r2SCAN+rVV10 gives the (110) surface of Ag2CdSnTe4 (I-42m) (ending in Ag2Te2 over CdSnTe2, from the bulk band edges) an IP of 5.5 eV.
r2SCAN predicts that the (100) monoclinic LiInP2O7 surface (P21) (top layer O, then O, from the bulk band edges) has an IP of 7.9 eV.
HSE06 gives the (0001) surface of BiTiSbO6 (P-31c) (ending in half a plane of Bi over 3 O, from the bulk band edges) an IP of 5.7 eV.
HSE06 predicts that the (110) surface of Ni2SiO4 (Pnma) (ending in half a plane of Ni over 2 O, SiO, O, Ni, half a plane of Ni and Ni, from the bulk band edges) has an IP of 5.2 eV.
HSE06 gives the (001) monoclinic Sr3Si2As4 surface (C2/c) (top layer Si, then As, from the bulk band edges) an IP of 4.4 eV.
HSE06 predicts that the (012) monoclinic K2(OH)Br surface (P21/m) (top layer H (out of KHBr), then O, K, KBr (out of KHBr) and KHBr, from the bulk band edges) has an IP of 6.1 eV.
r2SCAN+U+rVV10 predicts that the (21-30) hexagonal CsNiCl3 surface (P63/mmc) (top layer Cl, then Cl, Cs and Cl, from the bulk band edges) has an IP of 7.0 eV.
r2SCAN+U predicts that the (011) triclinic AgCoPO4 surface (P-1) (top layer O, then O and AgCoP, from the bulk band edges) has an IP of 6.0 eV.
r2SCAN gives the (101) stannite-type Ag2ZnSnS4 surface (top layer a half-occupied layer of Zn, then S, from the bulk band edges) an IP of 5.7 eV.
HSE06 predicts that the (111) tetragonal Ag2CuVTe4 surface (P-42m) (top layer V, then Te, from the bulk band edges) has an IP of 4.5 eV.
r2SCAN gives the (311) MgAgAs-type ErAuSn surface (top layer a half-occupied layer of Au, then Sn, from the bulk band edges) (remark: 4f levels left out) an IP of 4.1 eV.
HSE06 predicts that the (101) tetragonal BaPr2MnS5 surface (I4/mcm) (top layer S, then BaMn, from the bulk band edges) (remark: 4f levels left out) has an IP of 5.0 eV.
r2SCAN+rVV10 predicts that the (21-30) wurtzite GaSb surface (top layer GaSb, then GaSb, from the bulk band edges) has an IP of 4.5 eV. When GaSb (F-43m) is measured, the ionisation energy is 4.8 eV (photoemission threshold).
r2SCAN gives the (001) tetragonal MgGa2SnN4 surface (I-42m) (top layer a half-occupied layer of Ga, then 2 N, from the bulk band edges) an IP of 5.2 eV.
HSE06 predicts that the (100) orthorhombic CuSnIrS4 surface (Imma) (top layer S, then CuIrS2, from the bulk band edges) has an IP of 6.4 eV.
HSE06 predicts that the (001) surface of Co(VO)2(PO4)2 (P21/c) (ending in O over half a plane of P and 2 O, from the bulk band edges) has an IP of 8.2 eV.